Simulation summary

a shorted capacitor of tetragonal (P4mm) BaTiO3 (001) between Ru(0001) electrodes (11 cation planes thick, ending in TiO2, hcp Ru strained to fit the film, abrupt single-domain model) was studied in TASK on r²SCAN+rVV10 geometries (remark: not checked against measurements; carriers spilled into the film in r2SCAN+rVV10, so barriers and fields reflect a pinned band edge, not the interface), where its out-of-plane electric field in the film (negative when opposite to the polarization) equals -1.9 MV/cm. a shorted capacitor of polar (Pca21) ZrO2 (001) between Mo(110) electrodes (8 cation planes thick, bcc Mo strained to fit the film, abrupt single-domain model, polarization counted from cubic fluorite, with 1/2 O removed for each outermost cation at its top interface, polarized toward the top interface) was studied in RPBE on r²SCAN+rVV10 geometries (remark: not checked against measurements), where its out-of-plane electric field in the film (negative when opposite to the polarization) equals -1.7 MV/cm. a shorted capacitor of polar (Pca21) HfO2 (001) between Ti-ended TiN(111) electrodes (8 cation planes thick, rock-salt TiN strained to fit the film, abrupt single-domain model, polarization counted from cubic fluorite, with 1 O removed for each outermost cation at its top interface, polarized toward the top interface) was studied in r²SCAN+rVV10 (remark: not checked against measurements), where its out-of-plane electric field in the film (negative when opposite to the polarization) equals -4.2 MV/cm. a shorted capacitor of polar (Pca21) Hf0.5Zr0.5O2 (001) between Mo(110) electrodes (8 cation planes thick, ordered alloy, bcc Mo strained to fit the film, abrupt single-domain model, polarization counted from cubic fluorite, with 1/2 O removed for each outermost cation at its top interface, polarized away from the top interface) was studied in TASK on r²SCAN+rVV10 geometries (remark: not checked against measurements), where its out-of-plane electric field in the film (negative when opposite to the polarization) equals 0.8 MV/cm. Within PBEsol on r²SCAN+rVV10 geometries, a metal-ferroelectric-metal stack of (001)-oriented Pca2_1 Hf0.5Zr0.5O2 and Ta(001) electrodes at zero bias (single-domain cation-ordered film of 8 cation layers, sharp interfaces, bcc Ta electrodes strained to the film lattice, P relative to cubic fluorite) (remark: not checked against measurements) is found to have an out-of-plane electric field in the film (negative when opposite to the polarization) of -1.5 MV/cm. (001)-oriented polar orthorhombic ZrO2 (space group Pca2_1) between short-circuited (110)-oriented tungsten electrodes (8 cation planes thick, bcc W strained to fit the film, abrupt single-domain model, polarization counted from cubic fluorite, with 1/2 O removed for each outermost cation at its top interface, polarized away from the top interface) was studied in RPBE on r²SCAN+rVV10 geometries (remark: not checked against measurements), where its out-of-plane electric field in the film (negative when opposite to the polarization) equals 2.7 MV/cm. Within r²SCAN+rVV10, a shorted capacitor of tetragonal (P4mm) KNbO3 (001) between Pt(001) electrodes (16 cation planes thick, ending in NbO2 below and KO above, fcc Pt strained to fit the film, abrupt single-domain model, polarized toward the top interface) (remark: not checked against measurements; a band edge is near the Fermi level in r2SCAN+rVV10, so carriers may spill into the film) is found to have an out-of-plane electric field in the film (negative when opposite to the polarization) of -0.1 MV/cm. Within r²SCAN+rVV10, a shorted capacitor of polar (Pca21) Hf0.5Zr0.5O2 (001) on Ti-ended TiN(111) and under Ta-ended TaN(111) (8 cation planes thick, ordered alloy, rock-salt TiN and rock-salt TaN strained to fit the film, abrupt single-domain model, polarization counted from cubic fluorite, polarized toward the top interface) (remark: not checked against measurements) is found to have an out-of-plane electric field in the film (negative when opposite to the polarization) of 4.5 MV/cm.